Calculated properties

LAK on r2SCAN geometries run on amorphous InGaZnO4 (a-InGaZnO4), O atom (bonded to 1 In, 1 Ga and 1 Zn; 3.16 Å from the defect) at an O vacancy holding one H (charge -1; as H on metal; the missing O was bonded to 2 In and 2 Zn; nearest metals In at 2.0 Å, Zn at 2.0 Å, In at 2.5 Å, Zn at 2.8 Å and Ga at 3.6 Å) (remark: such values missed their lab check; a learned potential made the glass; it may ionize in a larger cell; metals trap two of the electrons, and in HSE06 such forms are almost never as stable as charge +1) finished: nuclear quadrupole coupling constant C_Q of ¹⁷O = 4.48 MHz